Pd2InAl (space group P63/mmc); HISS; N(E) within ~0.2 eV of EF: 0.251 states/eV per atom
Mg2Rh3In (space group Cmmm); optB88-vdW; N(E) within ~0.2 eV of EF: 0.398 states/eV per atom
In3AuCo (space group P3m1, trigonal), under an applied pressure of 6 GPa; optB86b-vdW; N(E) within ~0.2 eV of EF: 0.335 states/eV per atom
SnHgAsSb (space group I2_12_12_1, orthorhombic), using the CdSnAsSb cell parameters; vdW-DF-cx; N(E) within ~0.2 eV of EF: 0.062 states/eV per atom
molybdenum diarsenide (space group C2/m, monoclinic), +3% uniaxial deformation along [001]; HSE; N(E) within ~0.2 eV of EF: 0.125 states/eV per atom; E_strained − E_unstrained: 11.47 meV atom⁻¹; axial stress under uniaxial loading (tensile positive): 7.623 GPa
MnNiRhTa (space group I-4m2, tetragonal); GGA-PBEsol (remark: not the ground state); N(E) within ~0.2 eV of EF: 0.956 states/eV per atom; Fermi-surface average of vF: 2.934 10⁵ m/s; spin polarisation of the electronic states near the Fermi level: -0.75 %; Voigt–Reuss–Hill shear modulus: 85.94 GPa; E_Hill: 226.8 GPa; elastic constant C11: 244.2 GPa
FePtIrTi (space group Pmmm, orthorhombic); r2SCAN+SOC; N(E) within ~0.2 eV of EF: 0.532 states/eV per atom; largest on-site spin moment: 2.952 μ_B; maximum magnitude of the site-projected orbital moment: 0.066 μ_B
PbCuSr (space group P6_3/mmc, hexagonal); HSE (remark: doubtful: it relaxed to a cell whose proportions differ from the given one's by over 8%); N(E) within ~0.2 eV of EF: 0.783 states/eV per atom
AlCuRh2 (space group P4mm, tetragonal); GGA-PBEsol; N(E) within ~0.2 eV of EF: 0.889 states/eV per atom; Fermi-surface average of vF: 2.989 10⁵ m/s; Voigt–Reuss–Hill shear modulus: 77.78 GPa; E_Hill: 207.4 GPa; elastic constant C11: 267.6 GPa; elastic constant C12: 158.6 GPa
Ba2P (space group I4_1/amd, tetragonal), using the Sr2P cell parameters; GAM; N(E) within ~0.2 eV of EF: 0.655 states/eV per atom
LuCaS2 (space group R-3m, rhombohedral); r²SCAN; N(E) within ~0.2 eV of EF: 0.309 states/eV per atom; Fermi-surface average of vF: 7.150 10⁵ m/s; direction-averaged Drude plasma frequency: 4.967 eV; in-plane Drude plasma frequency: 5.283 eV; c-axis unscreened plasma energy: 4.265 eV; orientation-averaged ρλ product: 16.28 10⁻¹⁶ Ω m²
Sc2Ni2Ga (space group Immm), on the lattice of Sc2Ni2Si; GGA-PBEsol (remark: doubtful: the average over energy may be far from the value at the Fermi level itself, and can even change the other way); N(E) within ~0.2 eV of EF: 0.811 states/eV per atom
SnTi2Te6 (space group C2/m); rVV10 (remark: doubtful); N(E) within ~0.2 eV of EF: 0.529 states/eV per atom
Ti2SiN (space group P63/mmc); GGA-PBEsol; N(E) within ~0.2 eV of EF: 0.359 states/eV per atom; Voigt–Reuss–Hill shear modulus: 124.0 GPa; E_Hill: 307.0 GPa; elastic constant C11: 313.8 GPa; elastic constant C12: 114.2 GPa; elastic constant C13: 134.7 GPa
ZnTiZr (space group P4/nmm, tetragonal); LDA; N(E) within ~0.2 eV of EF: 1.174 states/eV per atom
PtAu (space group P-6m2, hexagonal); r2SCAN+rVV10; N(E) within ~0.2 eV of EF: 1.176 states/eV per atom; Fermi-surface average of vF: 3.251 10⁵ m/s
RhSn2 (space group Fm-3m), +1% biaxial strain in the (001) plane; N12; N(E) within ~0.2 eV of EF: 0.392 states/eV per atom; Fermi-surface average of vF: 8.258 10⁵ m/s; E_strained − E_unstrained: 1.825 meV atom⁻¹; ⟨σ∥⟩ (tension positive): 1.528 GPa
Fe2Mn2YLaP4 (space group C222, orthorhombic); SCAN; N(E) within ~0.2 eV of EF: 0.570 states/eV per atom
Pt2ZnSi2 (space group C2/m, monoclinic), using the MgPt2Si2 cell parameters; GGA-PBEsol; N(E) within ~0.2 eV of EF: 0.349 states/eV per atom; direction-averaged Drude plasma frequency: 4.393 eV; orientation-averaged ρλ product: 15.69 10⁻¹⁶ Ω m²
gamma titanium monoaluminide, -3% uniaxial deformation along [001]; GGA-PBEsol; N(E) within ~0.2 eV of EF: 0.895 states/eV per atom; Fermi-surface average of vF: 3.694 10⁵ m/s; E_strained − E_unstrained: 4.283 meV atom⁻¹; axial stress under uniaxial loading (tensile positive): -2.825 GPa
Ga2Pt2ScMg (space group P-3m1, trigonal); GGA-PBEsol; N(E) within ~0.2 eV of EF: 0.431 states/eV per atom; Voigt–Reuss–Hill shear modulus: 44.33 GPa; E_Hill: 118.9 GPa; elastic constant C11: 246.1 GPa; elastic constant C12: 143.5 GPa; elastic constant C13: 74.40 GPa
NbScP2 (space group R-3m, rhombohedral); r2SCAN+SOC; N(E) within ~0.2 eV of EF: 0.371 states/eV per atom; Fermi-surface average of vF: 4.925 10⁵ m/s
Ru3MoTaTi (space group P3m1, trigonal); optB86b-vdW; N(E) within ~0.2 eV of EF: 1.246 states/eV per atom
ZrAgGe2 (space group P4/nmm); HSE12s (remark: doubtful: the k-mesh, or the interpolation on it, may be too coarse); N(E) within ~0.2 eV of EF: 0.396 states/eV per atom
MnCuYGe2 (space group I-4m2, tetragonal); HSE; N(E) within ~0.2 eV of EF: 0.306 states/eV per atom; spin polarisation of the electronic states near the Fermi level: -45.51 %; largest on-site spin moment: 4.072 μ_B
Pt2AgGa (space group I4/mmm); HSE03+SOC; N(E) within ~0.2 eV of EF: 0.218 states/eV per atom; Fermi-surface average of vF: 11.05 10⁵ m/s
Fe3VZr2 (space group R-3m, rhombohedral), under an applied pressure of 4 GPa; r2SCAN+rVV10 (remark: doubtful); N(E) within ~0.2 eV of EF: 0.741 states/eV per atom; spin polarisation of the electronic states near the Fermi level: 25.36 %; largest on-site spin moment: 2.270 μ_B
ordered Ta0.5Nb1.5Se (space group P4mm, tetragonal), -1.5% (001) biaxial strain; r2SCAN+D3(BJ); N(E) within ~0.2 eV of EF: 0.626 states/eV per atom; E_strained − E_unstrained: 9.551 meV atom⁻¹; ⟨σ∥⟩ (tension positive): -5.333 GPa
LaYZn2In2 (space group P-3m1); GGA-PBEsol; N(E) within ~0.2 eV of EF: 0.619 states/eV per atom; Voigt–Reuss–Hill shear modulus: 44.58 GPa; E_Hill: 109.5 GPa; elastic constant C11: 141.8 GPa; elastic constant C12: 43.27 GPa; elastic constant C13: 42.96 GPa
GaCu4Y (space group Cmmm, orthorhombic); r²SCAN; N(E) within ~0.2 eV of EF: 0.444 states/eV per atom; direction-averaged Drude plasma frequency: 6.198 eV; orientation-averaged ρλ product: 9.421 10⁻¹⁶ Ω m²
Zn2AgMg (space group I4/mmm, tetragonal); LDA; N(E) within ~0.2 eV of EF: 0.238 states/eV per atom; Fermi-surface average of vF: 10.52 10⁵ m/s
Cu2NiBa (space group R3m, rhombohedral); HSE; N(E) within ~0.2 eV of EF: 0.401 states/eV per atom; Fermi-surface average of vF: 6.345 10⁵ m/s; Voigt–Reuss–Hill shear modulus: 20.66 GPa; E_Hill: 54.90 GPa; elastic constant C11: 116.2 GPa; elastic constant C12: 46.29 GPa